Calculated properties

formula & symmetry & system & method & result & measured \\
\hline
LiMgGa$_{2}$AlTe$_{4}$ & P2$_{1}$/c & - & HSE06 & theoretical E$_{g}$ 0.00 eV & - \\
PbPt$_{4}$Rh$_{3}$O$_{8}$ & R-3m & - & r2SCAN, harmonic & lowest zone-center optical phonon frequency from r2SCAN (imaginary modes shown as negative) 49 1/cm; r2SCAN frequency of the highest-lying Γ phonon before the LO-TO correction 669 1/cm; lowest wavenumber of the cell-doubling phonons calculated with r2SCAN (negative if imaginary) 13 1/cm; r2SCAN most negative phonon frequency (0 if no imaginary modes) 0 1/cm; highest frequency in the r²SCAN phonon dispersion 682 1/cm; average phonon frequency (r2SCAN) 341 1/cm & - \\
In$_{2}$Ti$_{2}$O$_{7}$ & Fd-3m & - & a learned potential, on a structure that the potential relaxed and DFT didn't & V$_{MLIP}$ (MLIP-relaxed geometry, not DFT-relaxed) 10.99 Å³ per atom; MLFF formation energy E$_{form}$ of the MLFF-optimised structure without DFT re-optimisation -2.543 eV atom⁻¹; MLIP energy above competing phases (MLIP-relaxed structure, no DFT relaxation) 110 meV per atom & - \\
CaGa$_{2}$ & P6/mmm & - & PBEsol & volume per atom 21.3 Å³ per atom & - \\
Ni$_{3}$Cu$_{2}$P$_{8}$(100) surface & P-1 & no spin & r2SCAN & specific surface energy 0.28 J/m^2 & - \\
LiCaMgPTe & P3m1 & - & r2SCAN & magnetization M 0.00 μB per atom & - \\
V$_{11}$ReSi$_{4}$ & I-42m & - & r2SCAN & shear modulus G 103 GPa; tensile modulus 268 GPa & - \\
Cr$_{3}$Tc$_{2}$C$_{4}$(10-11) surface & P6$_{3}$/mmc & no spin & r2SCAN & work function 4.90 eV & - \\
rhombohedral NdClF2 & R-3m, #166 & - & rev-vdW-DF2 & theoretical density 5.04 g cm⁻³; formation energy ΔE$_{cp}$ relative to the most competing phases 9 meV per atom & - \\
Mg$_{2}$Pt$_{3}$O$_{8}$ & C2/m & - & r2SCAN & incompressibility 138 GPa & - \\
α-PbO2-type germanium(IV) oxide & Pbcn & - & PBEsol & theoretical density 6.27 g cm⁻³; formation energy ΔE$_{cp}$ relative to the most competing phases 33 meV per atom & GeO2 (phase not stated): density 4.228 g/cm³ (298 K) \\
ZrRuSi & P-62m & - & r2SCAN & shear modulus G 108 GPa; tensile modulus 276 GPa & - \\